Calculated properties

Crystal  Space group  System  Theory  Remark  Result
monoclinic cesium copper gold phosphide Cs4CuAuP2  No. 12  -  r2SCAN+rVV10  -  Vzz(Au) -61.4 ×10²¹ V/m²; Au quadrupolar asymmetry parameter ηQ 0.07; magnitude of CQ(Au) 812 MHz; max. NQR freq. (Au) 407 MHz
monoclinic VRh2Pt8 intermetallic  No. 12  -  r2SCAN + spin-orbit coupling  -  MAE density 3.65 MJ/m³; E_MCA 1.2 meV per magnetic atom
hexagonal Tl3BO3  No. 176  at T = 300 K  DFT (r2SCAN)  -  intragranular κ_lat along the c axis (grain size 100 nm) 1.1 W/m·K
tetragonal Hf5Ni2Ir intermetallic  No. 140  -  DFT (r2SCAN)  -  Vzz(Ir) -2.74 ×10²¹ V/m²; Ir quadrupolar asymmetry parameter ηQ 0.00
Rb3CaCe3S8  R-3m  -  r2SCAN+rVV10  -  Ca 3d PDOS at EF (states/eV/Ca atom) 0.007; Ce 5d PDOS at EF (states/eV/Ce atom) 0.007; Ce 4f PDOS at EF (states/eV/Ce atom) 4.63; S 3p PDOS at EF (states/eV/S atom) 0.004
TlHf2C MAX phase  -  -  r2SCAN + spin-orbit coupling  The undoped crystal's own electrons and holes change the coefficient by 10 μV/K or more up to 10²¹ per cm³ at 300 K, up to 10²¹ at 600 K and up to 10²¹ at 900 K, and the second set's often at heavier doping and lower temperature too. Those values hang on the overlap, and on giving electrons and holes the same relaxation time. r2SCAN can close a real gap. HSE06 gives these bands no gap  intrinsic Scc(600 K) -2 μV K⁻¹
tetragonal palladium vanadium oxide PdVO4  No. 109  -  DFT (r2SCAN)  -  single-axis rms displacement u_rms (Pd, 298 K) 0.050 Å; single-axis rms displacement u_rms (V, 298 K) 0.082 Å; single-axis rms displacement u_rms (O, 298 K) 0.072 Å
monoclinic calcium vanadium oxide CaV2O6  No. 15  at T = 300 K  DFT (r2SCAN)  -  phonon thermal conductivity 2.8 W/m·K; isotopically pure lattice thermal conductivity 2.8 W/m·K; κ_lat (grain size 100 nm) 2.5 W/m·K; thermal diffusivity α (lattice only) 1.5 mm²/s; heat-capacity-weighted anharmonic linewidth (% of frequency) 2.7
cubic nickel scandium oxide Ni2Sc2O7  No. 227  -  GW (G0W0@r2SCAN)  -  calculated minimum direct band gap 1.65 eV
molybdenum ditelluride monolayer with an a-NbO1.52N0.65 overlayer  -  -  DFT (r2SCAN)  a learned potential made the glass; this method failed its lab check  ρ (insulator) 4.310 g/cm³; electronic contribution to the insulator's dielectric constant 5.610
monoclinic lithium rhodium iridium oxide Li4RhIrO6  No. 5  -  DFT (r2SCAN)  -  Vzz(Ir) 28.1 ×10²¹ V/m²; Ir quadrupolar asymmetry parameter ηQ 0.17; magnitude of CQ(Ir) 554 MHz; max. NQR freq. (Ir) 278 MHz
monoclinic ZrPO4F  No. 15  -  DFT (r2SCAN)  -  RMS atomic displacement (Zr, a axis, 298 K) 0.069 Å; rms displacement u_rms of Zr along [010] at T = 298 K 0.091 Å; r.m.s. amplitude of thermal vibration of Zr along the c-axis at T = 298 K 0.069 Å; RMS atomic displacement (P, a axis, 298 K) 0.073 Å; rms displacement u_rms of P along [010] at T = 298 K 0.077 Å; r.m.s. amplitude of thermal vibration of P along the c-axis at T = 298 K 0.075 Å
tetragonal Pd3Au intermetallic  No. 139  -  DFT (r2SCAN)  -  spin-wave stiffness 471 meV Å²; exchange stiffness A 2.4 pJ/m
monoclinic Pd2Ba6I3Br  No. 12  -  r2SCAN+rVV10  -  formation energy relative to the convex hull 14 meV/atom; electronic density of states at the Fermi level N(EF) 0.52 per eV per atom; bare Sommerfeld coefficient 14.5 mJ/(mol K²)
tantalum diantimonide (10-1) (C2/m) contact on germanium telluride (11-20) (R3m)  -  -  r2SCAN+rVV10 with HSE06 band edges  this method failed a lab check: a barrier's change between two metals on one substrate  ΦBp -0.14 eV
cubic yttrium gallium oxide Y3Ga5O12  No. 230  Ga interstitial (Ga_i), Δμ at the growth limit of lowest defect ΔHf  r2SCAN with HSE06 band edges  -  formation energy ΔEf with the Fermi level at the center of the bandgap 1.78 eV
orthorhombic TaMoRhPt intermetallic  No. 47  -  DFT (r2SCAN)  -  magnitude of CQ(Mo) 1.55 MHz; max. NQR freq. (Mo) 0.460 MHz; Rh quadrupolar asymmetry parameter ηQ 0.45; Vzz(Pt) -5.64 ×10²¹ V/m²; Pt quadrupolar asymmetry parameter ηQ 0.62
tetragonal silver magnesium gallium sulfide AgMg2GaS4  No. 121  Mn-for-Mg substitution (MnMg), Δμ at the growth limit of lowest defect ΔHf  r2SCAN with HSE06 band edges  -  formation energy ΔEf with the Fermi level at the center of the bandgap 0.02 eV
tetragonal MgTi2V intermetallic  No. 123  -  DFT (r2SCAN)  -  Curie temperature (Tc) 184 K; mean-field critical temperature 281 K; Curie-Weiss temperature θCW 281 K
monoclinic silver mercury selenide AgHgSe  No. 12  -  r2SCAN+rVV10  -  Vzz(Hg) -61.5 ×10²¹ V/m²; Hg quadrupolar asymmetry parameter ηQ 0.04; magnitude of CQ(Hg) 576 MHz; max. NQR freq. (Hg) 288 MHz
cubic LaPdAu4 intermetallic  No. 216  -  DFT (r2SCAN)  -  Vzz(Au) -21.9 ×10²¹ V/m²; Au quadrupolar asymmetry parameter ηQ 0.00; magnitude of CQ(Au) 290 MHz; max. NQR freq. (Au) 145 MHz
monoclinic calcium cobalt iridium oxide Ca3CoIrO6  No. 15  Mössbauer hyperfine parameters of 193Ir  DFT (r2SCAN)  -  quadrupole splitting (QS) at the Ir site 4.23 mm/s; Vzz(Ir) 25.6 ×10²¹ V/m²; Ir quadrupolar asymmetry parameter ηQ 0.67
palladium diantimonide–AlGaAs2(001) interface  -  -  r2SCAN with HSE06 band edges  this method failed its lab check  ΦBp 0.69 eV
AgTcO4F  P-1  -  hybrid DFT (HSE06)  -  maximum absolute site-projected moment within Ag spheres 0.54 μ_B; maximum absolute site-projected moment within F spheres 0.12 μ_B
SrAg4Sb2  R-3m  -  HSE06 + spin-orbit coupling  -  intrinsic Seebeck coefficient at 300 K with DOS scattering -4 μV K⁻¹
orthorhombic NiCuGeS4  No. 74  -  r2SCAN + spin-orbit coupling  -  Cu orbital moment for magnetization along the c axis 0.007 μ_B; Ni orbital moment for magnetization along the c axis 0.055 μ_B
La4IrSn3  Pmm2  193Ir Mössbauer spectrum  DFT (r2SCAN)  -  quadrupole splitting (QS) at the Ir site -5.16 mm/s; Vzz(Ir) -31.0 ×10²¹ V/m²; Ir quadrupolar asymmetry parameter ηQ 0.70
triclinic niobium molybdenum oxide Nb2MoO8  No. 1  missing Nb atom (VNb), 1a position (0.37, 0.13, 0.26), optimal growth conditions for forming this defect  r2SCAN with HSE06 band edges  further charges may be stable  formation energy at the VBM for charge state -5 16.62 eV
hexagonal Sc3Mg3PdAu2 intermetallic  No. 189  -  DFT (r2SCAN)  -  Vzz(Au) 13.8 ×10²¹ V/m²; Au quadrupolar asymmetry parameter ηQ 0.00; magnitude of CQ(Au) 182 MHz; max. NQR freq. (Au) 91.1 MHz
cubic ZrNi4Ru intermetallic  No. 216  -  DFT (r2SCAN)  -  spin-wave stiffness 423 meV Å²; exchange stiffness A 6.0 pJ/m
Pd4Pt3Ag  C2/m  -  r2SCAN + spin-orbit coupling  -  MAE density 3.92 MJ/m³; E_MCA 0.43 meV per magnetic atom; magnetic anisotropy field HK 40 T; magnetic hardness parameter 9.04; theoretical (BH)_max 12 kJ/m³
tetragonal FeLaBC  No. 129  -  r2SCAN + spin-orbit coupling  -  MAE density 0.10 MJ/m³; E_MCA 0.037 meV per magnetic atom